DFT-PBEsol gives InTe (Fm-3m) a density of states within about 0.4 eV of the Fermi energy of 0.423 states/eV per atom.
r2SCAN+rVV10 predicts that neutral interstitial boron in intermetallic SrNiGa<sub>3</sub> (#107) (25-atom cell) has a density of states within about 0.4 eV of the Fermi energy of 0.405 states/eV per atom.
rev-vdW-DF2 gives intermetallic Ta<sub>5</sub>NbW<sub>3</sub>Ru<sub>3</sub> (#6) (remark: doubtful: the average over energy may be far from the value at the Fermi level itself, and can even change the other way) a density of states within about 0.4 eV of the Fermi energy of 0.488 states/eV per atom.
DFT-PBEsol predicts that La substituting for Ba in BaPdNiZn (R3m) (1 in 8) has a density of states within about 0.4 eV of the Fermi energy of 0.544 states/eV per atom.
DFT-r2SCAN predicts that tantalum-site chromium in 1T-tantalum disulfide (25% Cr) has a density of states within about 0.4 eV of the Fermi energy of 0.331 states/eV per atom, a spin polarization near the Fermi level of 0.66 %, a net magnetic moment of the simulation cell (spin only) of 2.701 Bohr magnetons and a largest local spin magnetic moment μ<sub>spin</sub> of 2.732 Bohr magnetons.
DFT-PBEsol gives MgCd<sub>3</sub>PdPtCu<sub>6</sub> (#160) a density of states within about 0.4 eV of the Fermi energy of 0.302 states/eV per atom and a mixing enthalpy with respect to R-3m Mg<sub>4</sub>PdPtCu<sub>6</sub> and R-3m Cd<sub>4</sub>PdPtCu<sub>6</sub> of -16.37 meV atom⁻¹.
DFT (LDA) predicts that Na<sub>3</sub>Li<sub>3</sub>Zn<sub>2</sub>NiO<sub>6</sub> (#157) has a density of states within about 0.4 eV of the Fermi energy of 0.282 states/eV per atom, a spin polarization near the Fermi level of -99.77 % and a largest local spin magnetic moment μ<sub>spin</sub> of 1.444 Bohr magnetons.
DFT-PBEsol gives a neutral vacant platinum site in intermetallic Pt<sub>3</sub>Pd<sub>3</sub>Zn (#176) (28-atom cell) a density of states within about 0.4 eV of the Fermi energy of 1.192 states/eV per atom.